Crystal  System  Theory  Remark  Result
diamond (C)  substitutional chromium (Cr_C), charge 0, spin 1, about Td symmetry, nucleus: C with 4 C at 1.54 Å, 3.56 Å from the atom with the most spin, mean of 6 alike  r²SCAN on HSE06 geometries  in a test radical the isotropic part was over 25% off the all-electron value  carbon-13 contact hyperfine coupling 0.18 MHz; dipolar ¹³C hyperfine coupling constant T (A∥ = a_iso + 2T) 0.48 MHz
3C-SiC  nickel-for-silicon substitution (Ni_Si), 3C polytype, charge 0, spin 1, about Cs symmetry, nucleus: C with 4 Si at 1.88 to 1.89 Å, 4.76 Å from the atom with the most spin, mean of 4 alike  PBEsol on HSE06 geometries  -  carbon-13 contact hyperfine coupling 6.52 MHz; dipolar ¹³C hyperfine coupling constant T (A∥ = a_iso + 2T) 1.41 MHz; spin-up minus spin-down electron count in the atom's Voronoi cell 0.026 electrons